Within r2SCAN+rVV10, KNdCl4 in P4/nbm is found to have an E_f of -2.52 eV per atom.
Within DFT-r2SCAN, rhombohedral NbAlPbCaO₆ in R3 is found to have an E_f of -2.81 eV per atom.
Cu2Cd5InS8 in Pm was studied in DFT-r2SCAN, where its E_f equals -0.66 eV per atom.
Within r2SCAN+rVV10, triclinic Ga₂RuSb₆ in P1̄ is found to have an E_f of -0.11 eV per atom.
Within DFT-r2SCAN, orthorhombic GaPdLa₃ in Cmmm is found to have an E_f of -0.58 eV per atom.
Within DFT-r2SCAN, hexagonal Au₈PdRh₆Ru₉ in P6̄2m is found to have an E_f of 0.04 eV per atom.
Gd5Pb3 in P63/mcm was studied in DFT-r2SCAN, where its E_f equals -0.70 eV per atom.
Within DFT-r2SCAN, Pt3GaSi4 in P63/mmc is found to have an E_f of -0.57 eV per atom.